Calculated properties

Formula & Case & Method & Remark & log10 of the net turnover frequency in s⁻¹ at 150 °C, neglecting competing reactions & log10 of the net turnover frequency in s⁻¹ at 250 °C, neglecting competing reactions & log10 of the net turnover frequency in s⁻¹ at 350 °C, neglecting competing reactions \\
\hline
amorphous HfO2 with 6.7 OH per 100 Å² of surface & reaction Hf(NMe2)4 → HfC8H24N4(H)* (in which the surface's O-H bond parts, with what it took from the surface in brackets; Hf(NMe2)4 = tetrakis(dimethylamido)hafnium) at a full inhibitor layer of (dimethylamino)dimethyl(3,3,3-trifluoropropyl)silane (bound by SiMe2(C2H4CF3)(NMe2) + H* → SiC5H10F3* + C2H7N; 1.7 per nm²), A = 1.19 nm², P = 10 Pa & transition-state theory on rev-vdW-DF2//r²SCAN+rVV10 & not checked against measurements; a product has no bond to the surface, and might desorb; one patch of a glass that a learned potential made; the product can fall back, so it assumes a further step that takes 1 s; with estimated vibrations & -21.3 & -21.2 & -21.1 \\